Calculated properties

r2SCAN meta-GGA run on NbSiP (P4/nmm) finished: lowest zone-center optical phonon frequency (negative if imaginary) = 107.6 cm^-1
DFT (PBEsol) run on rhombohedral CsSbCl6 (R-3, rhombohedral), +1.2% equibiaxial strain in (0001) finished: lowest zone-center optical phonon frequency (negative if imaginary) = 30.16 cm^-1, average high-frequency dielectric constant = 3.075, static refractive index n(0) averaged over directions = 1.753